DFT results

HSE06 gives BaBF5 [Pmn21, #31] (+1% biaxial strain in the (001) plane) an average volume per atom of 14.1 Å³/atom.